gaseous MoF2Cl, name: chlorodifluoromolybdenum by binary-encounter-Bethe (BEB) theory on G0W0 levels//ωB97X-D3(BJ) (remark: not checked against measurements) => total electron ionization (EI) cross-section maximum 10.4 Å², electron kinetic energy at the ionisation cross-section peak (E_peak) 87 eV
gaseous POCl2, name: dichlorooxophosphorus by binary-encounter-Bethe (BEB) theory on G0W0 levels//ωB97X-D3(BJ) (remark: this method missed its lab check) => total electron ionization (EI) cross-section maximum 10.8 Å²
gaseous SiF(OH)3, name: fluorotrihydroxysilane by binary-encounter-Bethe (BEB) theory on Hartree-Fock orbitals with an ωB97M-V threshold (remark: this method missed its lab check) => total electron ionization (EI) cross-section maximum 8.08 Å²
gaseous Ga(CH2Ph)Cl2, name: (benzyl)dichlorogallium by binary-encounter-Bethe (BEB) theory on G0W0 levels//ωB97X-D3(BJ) (remark: this method missed its lab check) => total electron ionization (EI) cross-section maximum 25.9 Å²
gaseous SiF3(SMe), name: trifluoro(methanethiolato)silane by binary-encounter-Bethe (BEB) theory on G0W0 levels//ωB97X-D3(BJ) (remark: this method missed its lab check) => total electron ionization (EI) cross-section maximum 11.8 Å²
gaseous Co(EtCp), name: (ethylcyclopentadienyl)cobalt by binary-encounter-Bethe (BEB) theory on Hartree-Fock orbitals with an ωB97M-V threshold (remark: not checked against measurements) => total electron ionization (EI) cross-section maximum 20.1 Å²
gaseous Pt(MeCp)Me2(NH2), name: amidodimethyl(methylcyclopentadienyl)platinum by binary-encounter-Bethe (BEB) theory on G0W0 levels//ωB97X-D3(BJ) (remark: not checked against measurements) => total electron ionization (EI) cross-section maximum 32.7 Å², electron kinetic energy at the ionisation cross-section peak (E_peak) 72 eV
gaseous MgH(OiPr), name: hydrido(isopropoxo)magnesium by binary-encounter-Bethe (BEB) theory on G0W0 levels//ωB97X-D3(BJ) (remark: this method missed its lab check) => total electron ionization (EI) cross-section maximum 14.2 Å²
gaseous MgCp(vinyl), name: (cyclopentadienyl)(vinyl)magnesium by binary-encounter-Bethe (BEB) theory on G0W0 levels//ωB97X-D3(BJ) (remark: this method missed its lab check) => total electron ionization (EI) cross-section maximum 20.2 Å²
gaseous Si(NHtBu)2, name: bis(tert-butylamido)silicon by binary-encounter-Bethe (BEB) theory on G0W0 levels//ωB97X-D3(BJ) (remark: this method missed its lab check) => total electron ionization (EI) cross-section maximum 32.5 Å²
gaseous SiH2(thf), name: dihydrido(tetrahydrofuran)silicon by binary-encounter-Bethe (BEB) theory on Hartree-Fock orbitals with an ωB97M-V threshold (remark: this method missed its lab check) => total electron ionization (EI) cross-section maximum 15.6 Å²
gaseous P(iPr)3, name: triisopropylphosphine by binary-encounter-Bethe (BEB) theory on Hartree-Fock orbitals with an ωB97M-V threshold (remark: this method missed its lab check) => total electron ionization (EI) cross-section maximum 27.8 Å²
gaseous GaHI, name: hydridoiodogallium by binary-encounter-Bethe (BEB) theory on Hartree-Fock orbitals with an ωB97M-V threshold (remark: this method missed its lab check) => total electron ionization (EI) cross-section maximum 9.11 Å²
gaseous AuMe3, name: trimethylgold by binary-encounter-Bethe (BEB) theory on G0W0 levels//ωB97X-D3(BJ) (remark: not checked against measurements) => total electron ionization (EI) cross-section maximum 17.0 Å², electron kinetic energy at the ionisation cross-section peak (E_peak) 72 eV
gaseous TeCl(NEtMe), name: chloro(ethylmethylamido)tellurium by binary-encounter-Bethe (BEB) theory on G0W0 levels//ωB97X-D3(BJ) (remark: this method missed its lab check) => total electron ionization (EI) cross-section maximum 20.3 Å²
gaseous C3F8, name: octafluoropropane by binary-encounter-Bethe (BEB) theory on G0W0 levels//ωB97X-D3(BJ) (remark: this method missed its lab check) => total electron ionization (EI) cross-section maximum 13.2 Å²